Compound  Case  Functional  Remark  Result
rock salt yttrium arsenide  -  r2SCAN + Boltzmann transport with electron-phonon scattering  this method missed its lab check  phonon-limited electrical resistivity at 295 K 38.4 μΩ-cm; electron mean free path λ at 295 K, from the ρλ product and the phonon-limited resistivity 26.7 nm
O at 27.6 atoms per nm² sandwiched by CsCl-type NiAl(110) on either side  layers listed bottom to top, close-packed directions aligned  r²SCAN  this method missed its lab check; an idealized interface; the parted faces rebuild; it has moments that may be an artifact; a lower structure may exist  minimum work of separation 2.20 J/m^2